Calculated properties

| formula | space group | theory | remark | energy of mixing from LaZn3Si2 and LaZn3Pb2 in the P6/mmm structure [meV/atom] |
|---|---|---|---|---|
| lanthanum zinc lead silicide LaZn₃PbSi | P6₃/mmc | PBEsol | doubtful: the cell and its end members may not have kept one structure | 71.66 |